First-principles data

formula, case, functional, N↑ − N↓ in the atom's Voronoi cell [electrons]
Si-I, "C–C defect pair (C_i–C_Si), charge 0, spin 1, about D2d symmetry, nucleus: Si with 4 Si at 2.35 Å, 5.49 Å from the atom with the most spin, mean of 8 alike", r2SCAN on HSE06 geometries, 0.013